Calculated properties

At the DFT-r2SCAN level, a Zn atom (bonded to 4 O; 3.63 Å from the defect) at interstitial H (charge -1; as H on metal; nearest metals Zn at 1.7 Å, In at 1.9 Å, Zn at 2.6 Å, Zn at 2.8 Å and Zn at 3.2 Å) in amorphous InZnO_x (In/Zn = 1/3) (remark: such values missed their lab check; a learned potential made the glass; usually not the lowest form at this charge) shows an electric quadrupole interaction constant C_Q(⁶⁷Zn) of -26.6 MHz and an EFG asymmetry parameter η of 0.77.
At the r2SCAN on HSE06 geometries level, a tantalum interstitial in Si (charge +1, spin 1, about C3v symmetry, nucleus: Si with 4 Si at 2.35 to 2.36 Å, 4.52 Å from the atom with the most spin, mean of 3 alike) (remark: the ground state is unsure; sensitive to the k-mesh; the isotropic part lacks core polarization) shows an isotropic hyperfine interaction with the ²⁹Si nucleus of 4.23 MHz and a b(²⁹Si) (A∥ = a + 2b) of 0.32 MHz.
At the RPBE on rescaled rev-vdW-DF2 geometries level, the C54-TiSi<sub>2</sub>(111) slab with one Pd atom substituted at the Ti site 1.8 Å below its Si-terminated surface (lattice parameters a < b < c) (remark: the same calculation in rev-vdW-DF2 missed its lab check on pure metals; the clean surface is partly reconstructed) shows an energy to replace one titanium atom with palladium using the elemental solids as reservoirs of 1.19 eV and a ΔE<sub>seg</sub> (this site minus the equivalent site at 4.7 Å depth) of -0.37 eV.
At the transition-state theory on rev-vdW-DF2//r2SCAN+rVV10 level, the reaction [C4H12NSi]* + Zr(NMe2)4 → NMe2* + [C4H12NSi]Zr(NMe2)3* (Zr(NMe2)4 = tetrakis(dimethylamido)zirconium) at a full inhibitor layer of bis(dimethylamino)dimethylsilane (bound by SiMe2(NMe2)2 → SiC4H12N* + C2H6N*; 1.3 per nm²) on clean (110) facet of W (1.48 nm² surface unit cell, gas-phase pressure of 10 Pa) (remark: not checked against measurements; from a constrained structure, not a true saddle; with estimated vibrations) shows a base-10 logarithm of the unimolecular rate constant from the adsorbed state in s⁻¹ at 250 °C of -20.1.
According to scalar-relativistic r2SCAN, the Kr–Hg pair (neutral atoms, isolated) (lowest-energy electronic solution found, head-on encounter, energy as E<sub>CM</sub>) (remark: not checked against measurements) has a r<sub>min</sub> at 1 eV of 2.569 angstrom, a r<sub>min</sub> at 3 eV of 2.220 angstrom, a r<sub>min</sub> at 10 eV of 1.844 angstrom, a r<sub>min</sub> at 30 eV of 1.530 angstrom, a r<sub>min</sub> at 100 eV of 1.216 angstrom and a r<sub>min</sub> at 300 eV of 0.962 angstrom.
According to r2SCAN+rVV10, aniline adsorbed on amorphous Si3N4 with 4.3 NH2 and 4.3 NH per nm² (adsorbed without dissociation, 0.86/nm²) (remark: one small patch, and a learned potential made the glass; the surface is metastable, as it has a lower form) has an E<sub>def</sub>,surf of 0.07 eV, a molecular deformation energy on adsorption of 0.03 eV, an interaction energy (E<sub>int</sub>) of the distorted fragments, adsorbate and surface of -0.99 eV and a nonlocal vdW term of the adsorption energy of -0.36 eV.
At the CCSD(T)//ωB97X-D3(BJ) level, ion-pair production in the gas phase (e + HOI → IO⁺ + H⁻ + e) (remark: not checked against measurements) shows a thermochemical threshold E<sub>th</sub>(0 K) of 13.09 eV.
At the rev-vdW-DF2 level, Ru substituting for one Co atom at a depth of 3.0 Å in Co/Si-terminated CoSi(100) shows a height h of Ru above the top atoms of the bare surface of -3.03 angstrom, an off-centre displacement of the ruthenium atom of 0.03 angstrom, a nearest Ru–Si separation of 2.36 angstrom, a nearest Ru–Co separation of 2.70 angstrom, a Bader charge on Ru of -1.00 e and a Δr<sub>max</sub> (host atoms) of 0.09 angstrom.
At the r2SCAN+rVV10 level, an inhibitor layer of hexanethiol (bound by HexSH → C6H13S* + ½ H2) on clean (100)-oriented TiN surface (in-plane cell area 1.78 nm²) (remark: this method missed its lab check on layers' densities and losses) shows an areal density at saturation (limit: no sites left, or further molecules bound more than 0.9 eV less strongly than the first) of 5.6 molecules per nm².
According to RPBE//rev-vdW-DF2, the reaction Ru(acac)* + O* → Ru* + CH3C(O)2CHC(CH3)O* on Ru(10-11) (acac: acetylacetonate) (remark: this method puts whole depositions too far uphill; close to its periodic image, so may depend on the cell's size) has an energy of reaction with all species adsorbed separately of 0.82 eV.
At the r2SCAN+rVV10 level, a Si atom (bonded to 2 Cl, and to O of the surface) of intact adsorbed SiCl2 on amorphous Al2O3 with 7.2 OH per nm² (coverage 0.90 per nm²) (remark: one small patch, and a learned potential made the glass; the surface is metastable, as it has a lower form; at best metastable, as a reacted form is lower; a bond of the surface opens) shows a minimum bond distance r<sub>min</sub>(Si–Cl) of 2.12 angstrom, a maximum Si–Cl bond length of 2.21 angstrom, a Si–O bond length to the surface of 1.81 angstrom and a height along the surface normal, measured from the adsorbate-free slab's topmost heavy atom of 0.7 angstrom.
At the transition-state theory on r2SCAN+rVV10 level, the reaction Si-O + HF → Si-F + H-O of one molecule with one Si-O bond in amorphous SiO2 (at one 1.62 Å bond picked as typical, with the attacked Si bonded to 4 O, and the leaving O to 2 Si at an angle of 128° to the bond) (remark: not checked against measurements; a learned potential made the glass; no tunnelling or back reaction) shows a decadic logarithm of the kinetic prefactor in s⁻¹ with the zero-point vibrational term at 25 °C of 13.2, a log₁₀ of the elementary-step rate constant in s⁻¹ once the molecule has reached the bond, at 400 °C of 3.0, a base-10 logarithm of the per-bond reaction rate in s⁻¹ under equilibrium with the gas phase (p = 1 bar, T = 400 °C) of -0.9, a decadic logarithm of the kinetic prefactor in s⁻¹ with the zero-point vibrational term at 400 °C of 12.4, a log₁₀ of the elementary-step rate constant in s⁻¹ once the molecule has reached the bond, at 900 °C of 6.8 and a base-10 logarithm of the per-bond reaction rate in s⁻¹ under equilibrium with the gas phase (p = 1 bar, T = 900 °C) of 1.9.
At the DFT-HSE06 level, a carbon interstitial in tetragonal perovskite PbTiO<sub>3</sub> (remark: a lower state may be missing; this method missed its lab check) shows an upper limit of the stable charge-state range of 4 e and a minimum stable charge q<sub>min</sub> of -2 e.
According to r2SCAN+rVV10//rev-vdW-DF2, adsorbed cyclo[CCCHCHCH] on the Ru/Si-terminated CsCl-type RuSi(110) surface (remark: the same calculation in rev-vdW-DF2 missed its lab check) has a ΔE<sub>f</sub> [CH<sub>4</sub>(g)/H<sub>2</sub>(g) reference] of 7.32 eV.
At the r2SCAN ΔSCF on r2SCAN+rVV10 geometries level, a surface Ru atom (bonded to 6 Al and 4 Ru, and to O and C of the adsorbate; 0.1 Å above the adsorbate-free surface's top heavy atom; one of 3 alike) beside intact adsorbed tricarbonyl(1,3-cyclohexadiene)ruthenium on RuAl(110) (clean surface) (adsorbate coverage of 1.00 per nm²) (remark: its lab check passed, but had no case like this) shows a binding energy offset of the ruthenium 3d5/2 photoemission peak from the substrate's own peak of 0.28 eV, an initial-state contribution to the Ru 3d5/2 core-level shift relative to the substrate peak of 0.34 eV and a final-state (screening) contribution to the Ru 3d5/2 binding energy shift from the substrate line of -0.06 eV.
According to B2GP-PLYP-D3(BJ)//ωB97X-D3(BJ), gas-phase GeBrI fragmenting into GeI and atomic bromine (remark: not checked against measurements) has a ΔE<sub>diss</sub>(0 K) of 3.36 eV.